Calculated properties

## α-quartz germanium dioxide, complex of substitutional Hf on the Ge site and a Ge monovacancy (Hf_{Ge}–V_{Ge}), charge -1, spin 1/2, about C1 symmetry, nucleus: Ge with 4 O at 1.70 to 1.78 Å, 4.01 Å from the atom with the most spin
PBEsol on HSE06 geometries results
quadrupole coupling eQVzz/h of ⁷³Ge: 38.8 MHz
net spin on the atom (in its Voronoi cell): 0.002 electrons